First-principles data

[DFT-HSE06] alpha-BeO, Co dopant on a Be site (Co_Be), with the pure elements as reservoirs (remark: a hybrid suits this metal reservoir poorly; not checked against measurements): E_f(q = -3, E_F = E_VBM) = 28.21 eV
[r2SCAN with HSE06 band edges + a polaron self-interaction correction] α-quartz SiO2, Be dopant on a Si site (Be_Si), in the growth that favours it most, with chemical potentials relative to the elements of -4.91 eV for Be and -6.86 eV for Si (remark: not checked against measurements): E_f(q = -1, E_F = E_VBM) = 6.25 eV, defect formation energy at mid-gap = 2.35 eV
[r2SCAN with HSE06 band edges] anatase TiO2 (I41/amd, #141), interstitial F atom (F_i), in the growth that favours it most, with chemical potentials relative to the elements of -2.7 eV for F (remark: a lower state may be missing; not checked against measurements): E_f(q = +3, E_F = E_VBM) = -0.83 eV, E_f(q = 0, E_F = E_VBM) = 3.05 eV, E_f(q = -1, E_F = E_VBM) = 4.51 eV
[r2SCAN with HSE06 band edges] diamond-cubic Ge (Fd-3m), C on Ge's site, in the growth that favours it most, with chemical potentials relative to the elements of 0 eV for C and 0 eV for Ge (remark: an unsure finite-size correction; not checked against measurements): E_f(q = 0, E_F = E_VBM) = 2.58 eV, defect formation energy at mid-gap = 2.58 eV
[r2SCAN+rVV10 with HSE06 band edges] t-Te, interstitial Ru atom (Ru_i), in the growth that favours it most, with chemical potentials relative to the elements of -1.24 eV for Ru (remark: an unsure finite-size correction; a lower state may be missing; not checked against measurements): E_f(q = +2, E_F = E_VBM) = 2.05 eV, E_f(q = +1, E_F = E_VBM) = 2.27 eV, E_f(q = 0, E_F = E_VBM) = 2.65 eV, E_f(q = -1, E_F = E_VBM) = 3.10 eV, defect formation energy at mid-gap = 2.58 eV
[r2SCAN+rVV10 with HSE06 band edges] wurtzite CdS, interstitial C atom (C_i), in the growth that favours it most, with chemical potentials relative to the elements of 0 eV for C (remark: a lower state may be missing; not checked against measurements): E_f(q = +2, E_F = E_VBM) = 2.99 eV, E_f(q = +1, E_F = E_VBM) = 3.61 eV, E_f(q = 0, E_F = E_VBM) = 5.01 eV, E_f(q = -1, E_F = E_VBM) = 7.39 eV, E_f(q = -2, E_F = E_VBM) = 10.32 eV, defect formation energy at mid-gap = 4.72 eV
[r2SCAN with HSE06 band edges] 4H-SiC, Hf dopant on a C site (Hf_C), on the 2b site with 4 Si neighbours at a mean 1.88 Å, in the growth that favours it most, with chemical potentials relative to the elements of -1.65 eV for Hf and -0.52 eV for C (remark: not converged with the cell's size; not checked against measurements): E_f(q = +2, E_F = E_VBM) = 6.65 eV, E_f(q = +1, E_F = E_VBM) = 8.65 eV, E_f(q = 0, E_F = E_VBM) = 11.02 eV, E_f(q = -1, E_F = E_VBM) = 14.03 eV, E_f(q = -2, E_F = E_VBM) = 17.40 eV, defect formation energy at mid-gap = 9.79 eV
[r2SCAN with HSE06 band edges] zinc-blende AlAs (F-43m), interstitial Ar, in the growth that favours it most, with chemical potentials relative to the elements of 0 eV for Ar (remark: a lower state may be missing; not checked against measurements): E_f(q = 0, E_F = E_VBM) = 4.68 eV, defect formation energy at mid-gap = 4.68 eV
[r2SCAN with HSE06 band edges] zinc blende GaAs, Ta dopant on a Ga site (Ta_Ga), in the growth that favours it most, with chemical potentials relative to the elements of -0.93 eV for Ta and -0.57 eV for Ga (remark: not checked against measurements): E_f(q = +2, E_F = E_VBM) = 1.93 eV, E_f(q = +1, E_F = E_VBM) = 2.11 eV, E_f(q = 0, E_F = E_VBM) = 2.65 eV, E_f(q = -1, E_F = E_VBM) = 4.35 eV, E_f(q = -2, E_F = E_VBM) = 6.28 eV, defect formation energy at mid-gap = 2.65 eV
[r2SCAN with HSE06 band edges + a polaron self-interaction correction] ZnInGaO4 (R3m), K on Zn's site, in the growth that favours it most, with chemical potentials relative to the elements of -2.23 eV for K and -2.18 eV for Zn (remark: not checked against measurements): E_f(q = 0, E_F = E_VBM) = 3.54 eV
[r2SCAN+rVV10 with HSE06 band edges] cubic ZnTe, interstitial F atom (F_i), in the growth that favours it most, with chemical potentials relative to the elements of -3.41 eV for F (remark: a lower state may be missing; not checked against measurements): E_f(q = +1, E_F = E_VBM) = 1.41 eV, E_f(q = -1, E_F = E_VBM) = 1.94 eV, defect formation energy at mid-gap = 0.78 eV
[DFT-HSE06] tetragonal ZrO2, interstitial Co atom (Co_i), with the pure elements as reservoirs (remark: a lower state may be missing; an unsure finite-size correction; a hybrid suits this metal reservoir poorly; not checked against measurements): E_f(q = +7, E_F = E_VBM) = -12.16 eV
[r2SCAN with HSE06 band edges] YAG (Y3Al5O12) (Ia-3d), In on Al's site, on the 16a site with 6 O neighbours at a mean 1.92 Å, in the growth that favours it most, with chemical potentials relative to the elements of -2.98 eV for In and -6.85 eV for Al (remark: not checked against measurements): E_f(q = 0, E_F = E_VBM) = 0.42 eV, defect formation energy at mid-gap = 0.42 eV
[r2SCAN with HSE06 band edges] ordered inverse spinel Zn2SnO4 (P4122, #91), Ga dopant on a Zn site (Ga_Zn), on the 4a site with 6 O neighbours at a mean 2.13 Å, in the growth that favours it most, with chemical potentials relative to the elements of -1.2 eV for Ga and -0.48 eV for Zn (remark: not checked against measurements): E_f(q = +1, E_F = E_VBM) = -2.86 eV, defect formation energy at mid-gap = -1.22 eV
[r2SCAN with HSE06 band edges + a hydrogenic model with r2SCAN's band mass] β-Ga2O3, interstitial Mg atom (Mg_i), in the growth that favours it most, with chemical potentials relative to the elements of -2.95 eV for Mg (remark: a lower state may be missing; not checked against measurements): E_f(q = +1, E_F = E_VBM) = 0.90 eV, E_f(q = 0, E_F = E_VBM) = 5.07 eV
[r2SCAN with HSE06 band edges] ordered In0.125Al0.875N (Cm, #8), Ni dopant on an In site (Ni_In), an ordered alloy, with chemical potentials relative to the elements of -0.6 eV for Ni and 0 eV for In (remark: the defect may not keep this charge in a larger cell; not checked against measurements): E_f(q = +3, E_F = E_VBM) = 1.36 eV
[r2SCAN with HSE06 band edges] HfO2 (P42/nmc), Y on Hf's site, in the growth that favours it most, with chemical potentials relative to the elements of -8.58 eV for Y and -9.07 eV for Hf (remark: not checked against measurements): E_f(q = -1, E_F = E_VBM) = 2.99 eV, defect formation energy at mid-gap = -0.19 eV
[DFT-HSE06] B1 MgO, interstitial Cl atom (Cl_i), with the pure elements as reservoirs (remark: a lower state may be missing; not checked against measurements): E_f(q = -1, E_F = E_VBM) = 12.63 eV
[r2SCAN+rVV10 with HSE06 band edges] orthorhombic Sb2Se3, P dopant on a Sb site (P_Sb), on the 4c site with 6 Se neighbours at a mean 2.95 Å, in the growth that favours it most, with chemical potentials relative to the elements of 0 eV for P and -0.46 eV for Sb (remark: not checked against measurements): E_f(q = +2, E_F = E_VBM) = -0.09 eV, E_f(q = 0, E_F = E_VBM) = 0.36 eV, E_f(q = -1, E_F = E_VBM) = 1.97 eV, E_f(q = -2, E_F = E_VBM) = 2.79 eV, defect formation energy at mid-gap = 0.36 eV
[r2SCAN+rVV10 with HSE06 band edges] monoclinic As2Se3, N dopant on a Se site (N_Se), on the 4e site with 2 As neighbours at a mean 2.41 Å, in the growth that favours it most, with chemical potentials relative to the elements of -1.03 eV for N and -0.23 eV for Se (remark: not checked against measurements): E_f(q = +1, E_F = E_VBM) = 2.54 eV, E_f(q = -1, E_F = E_VBM) = 3.43 eV, defect formation energy at mid-gap = 2.43 eV
[r2SCAN with HSE06 band edges] rhombohedral YOF (R-3m, #166), Ga dopant on an Y site (Ga_Y), in the growth that favours it most, with chemical potentials relative to the elements of 0 eV for Ga and -4.58 eV for Y (remark: not checked against measurements): E_f(q = 0, E_F = E_VBM) = 1.29 eV, E_f(q = -1, E_F = E_VBM) = 6.49 eV, E_f(q = -2, E_F = E_VBM) = 11.25 eV, defect formation energy at mid-gap = 1.29 eV
[r2SCAN with HSE06 band edges] CuAu-ordered GaAlAs2 (P-4m2), Au on Ga's site, an ordered alloy, in the growth that favours it most, with chemical potentials relative to the elements of 0 eV for Au and -0.83 eV for Ga (remark: the defect may not keep this charge in a larger cell; not checked against measurements): E_f(q = +2, E_F = E_VBM) = 2.04 eV, E_f(q = +1, E_F = E_VBM) = 1.74 eV
[r2SCAN with HSE06 band edges] hafnon (HfSiO4), interstitial Mo atom (Mo_i), in the growth that favours it most, with chemical potentials relative to the elements of 0 eV for Mo (remark: a lower state may be missing; an unsure finite-size correction; not checked against measurements): E_f(q = +6, E_F = E_VBM) = -9.15 eV, E_f(q = +5, E_F = E_VBM) = -8.33 eV, E_f(q = +4, E_F = E_VBM) = -5.81 eV, E_f(q = +3, E_F = E_VBM) = -4.22 eV
[r2SCAN+rVV10 with HSE06 band edges] 2H-MoS2, Mg dopant on a Mo site (Mg_Mo), in the growth that favours it most, with chemical potentials relative to the elements of -3.38 eV for Mg and -2.94 eV for Mo (remark: an unsure finite-size correction; not checked against measurements): E_f(q = -3, E_F = E_VBM) = 6.73 eV